Simulation summary

ScCoP (Pnma), (010) surface, 7.4 Å film | GGA-PBEsol | DOS near E_F (about ±0.2 eV) 0.625 states/eV per atom
(100) SrCoSi surface (P4/nmm, No. 129), 7.7 Å thin film | r2SCAN+rVV10 | DOS near E_F (about ±0.2 eV) 0.844 states/eV per atom
(110) Nb5CrMn4 surface (P4/mmm, No. 123), 6.4 Å thin film | r²SCAN | DOS near E_F (about ±0.2 eV) 0.697 states/eV per atom | electron spin polarization in an energy window around E_F -23.07 % | highest spin moment of any atom 3.098 μB
LaRu2Sb2, (101) film, about 8 Å thick (on the ordered crystal's own axes), with P for the outermost Sb | GGA-PBEsol | DOS near E_F (about ±0.2 eV) 0.937 states/eV per atom
(010) K2N2F surface (C2/m, No. 12), 5.7 Å thin film | BLYP | DOS near E_F (about ±0.2 eV) 0.611 states/eV per atom
FePd3 (R-3m), (11-20) surface, 6.8 Å film | LDA | DOS near E_F (about ±0.2 eV) 1.012 states/eV per atom | electron spin polarization in an energy window around E_F -29.40 % | highest spin moment of any atom 3.268 μB
(10-10) La2PtAs2 surface (P6_3/mmc, No. 194), 15.0 Å thin film | r²SCAN | DOS near E_F (about ±0.2 eV) 0.201 states/eV per atom
(110) Zr3Ti2Ag surface (P4/mmm, No. 123), 8.7 Å thin film | vdW-DF2 | DOS near E_F (about ±0.2 eV) 1.560 states/eV per atom
Y3Sn7 (Cmmm) | LDA | DOS near E_F (about ±0.2 eV) 0.394 states/eV per atom
(110) Pt5Cu4 surface (I4/mmm, No. 139), 11.4 Å thin film | GGA-PBEsol | DOS near E_F (about ±0.2 eV) 0.994 states/eV per atom
(101) Ti4MoIr5 surface (P4/mmm, No. 123), 8.5 Å thin film | HISS | DOS near E_F (about ±0.2 eV) 0.399 states/eV per atom
(11-20) HfTaB4 surface (P6/mmm, No. 191), 7.8 Å thin film | HSE06 | DOS near E_F (about ±0.2 eV) 0.164 states/eV per atom
(001) TiAl2 surface (I4_1/amd, No. 141), 12.1 Å thin film | r²SCAN | DOS near E_F (about ±0.2 eV) 0.457 states/eV per atom
ScPd5Ag2, (100) film, about 8 Å thick ({110} on the underlying tetragonal axes), with Zn for the outermost Ag | HSE12 | DOS near E_F (about ±0.2 eV) 0.148 states/eV per atom
(001) Sc2Ni6Si surface (C2/m, No. 12), 10.7 Å thin film | HSE06 | DOS near E_F (about ±0.2 eV) 0.354 states/eV per atom
(010) Co2Pt2NiAl surface (C2/m, No. 12), 7.4 Å thin film | HSE06 | DOS near E_F (about ±0.2 eV) 0.294 states/eV per atom | electron spin polarization in an energy window around E_F -18.02 % | highest spin moment of any atom 2.083 μB